First-principles data

With hybrid DFT (HSE06), we obtain for an AuAl(010) slab (Pnma) (film thickness 7.0 Å) (remark: doubtful) a N(E) within ~0.2 eV of EF of 0.258 states/eV per atom. Calculations on the (010) surface of InAl2N3 (Cc) (4.9 Å film) with r2SCAN+D3(BJ) yield an ionization potential (IP) of 4.86 eV. Calculations on PtCdAg3 (Cm) with DFT (PBEsol) yield a N(E) within ~0.4 eV of EF of 0.301 states/eV per atom and an E_mix (ref. PtAg4 and PtCd4, both I4/m) of -49.20 meV per atom. Calculations on neutral interstitial magnesium in ordered Mg0.4Cd0.6S0.8Te0.2 (R3m) (40 atoms per supercell) with r2SCAN+D3(BJ)-ATM yield a calculated largest spacing between adjacent energy levels near the Fermi level of 1.724 eV and a calculated E_gap (HOMO-LUMO) of 0.000 eV. Calculations on an ultrathin sheet of MoReS3Te (Pmn21) (layer count 4) with r2SCAN+D3(BJ)-ATM (remark: doubtful) yield a vacuum work function of 4.48 eV. With BEEF-vdW, we obtain for a Mg6PtGa2(10-10) slab (P-62m) (film thickness 13.4 Å) (remark: doubtful) a N(E) within ~0.2 eV of EF of 0.350 states/eV per atom. Calculations on a RbH2OF(010) slab (Pnma) (film thickness 6.2 Å) with BLYP (remark: doubtful: it includes the strain energy of another functional's geometry) yield a surface energy of 0.19 J/m². With hybrid DFT (HSE06), we obtain for a MgHgZnTe3(010) slab (Cm) (film thickness 6.7 Å) an ionization potential (IP) of 5.76 eV. With DFT (LDA), we obtain for an ordered Rb0.4Na0.6Br(010) slab (C2/m) (film thickness 6.7 Å) an ionization potential (IP) of 5.25 eV. With DFT (PBEsol), we obtain for Hf6CN5 (C2/m) a volume of 11.5 Å3/atom. With HSE06+D3(BJ), we obtain for iodine incorporated on the tellurium sublattice (next to 2 Hf and 1 Zr) in ordered Hf0.75Zr0.25S1.25Te0.75 (Pm) (1 out of 6) a calculated largest spacing between adjacent energy levels near the Fermi level of 0.256 eV and a calculated E_gap (HOMO-LUMO) of 0.000 eV. With MACE-MPA-0+D3(BJ) (machine-learned potential), we obtain for a neutral missing iodine atom in ordered Rb0.5K0.5Br0.5I0.5 (P4/mmm) (32-atom supercell, elemental reference states) a ΔEf of 3.36 eV. With MACE-MPA-0 (machine-learned potential), we obtain for a Gd2CoAl4Ge2(001) slab (I4/mmm) (film thickness 9.7 Å) a surface energy of 0.63 J/m². Calculations on the (11-20) surface of BaCuBi (P-6m2) (6.9 Å film) with r2SCAN+SOC yield a surface energy of 0.65 J/m². Calculations on Pd8Au2Te (C2/m) with DFT (r2SCAN) yield a volume of 15.9 Å3/atom. With DFT (PBEsol), we obtain for a Sc2AuAl3(10-10) slab (P63/mmc) (film thickness 9.3 Å) a N(E) within ~0.2 eV of EF of 0.903 states/eV per atom. With PET-OMAD-S (machine-learned potential), we obtain for ordered AgNbSe2.5S0.5 (Amm2) an aggregate shear-wave velocity VS of 1.987 km s⁻¹ and a Debye temperature (elastic) of 245.4 K. With DFT (r2SCAN), we obtain for a manganese disilicide(001) slab (I4/mmm) (film thickness 11.0 Å) a magnetic moment per atom of 0.65 Bohr magnetons per atom. Calculations on aluminum incorporated on the zinc sublattice in CaZnGe (P63/mmc) (1 out of 8) with DFT (r2SCAN) yield a lattice constant a of 4.240 Å, a c lattice constant of 8.424 Å, a mean dopant–neighbour distance over the 3 closest atoms of 2.465 Å and a volume change per atom of 1.116 %. Calculations on a Mg2Sc6N(111) slab (Fm-3m) (film thickness 15.7 Å) with hybrid DFT (HSE06) yield a calculated band-gap energy of 0.00 eV. With DFT (LDA), we obtain for neutral interstitial carbon in V5P3 (P63/mcm) (32-site supercell, μ_P at the P-rich limit) (remark: doubtful: it includes the strain energy of another functional's geometry) a ΔEf of -1.54 eV. With DFT (PBEsol), we obtain for an ultrathin sheet of NbPtS2Se2 (Pm) (layer count 3) a N(E) within ~0.2 eV of EF of 0.532 states/eV per atom. Calculations on the (11-20) surface of Al4N2PAs (P3m1) (5.3 Å film) with DFT (PBEsol) yield a surface energy of 0.68 J/m². With r2SCAN+SOC, we obtain for a MgTaPt2(110) slab (P4/mmm) (film thickness 10.1 Å) (remark: doubtful: it includes the strain energy of another functional's geometry) a surface energy of 2.06 J/m².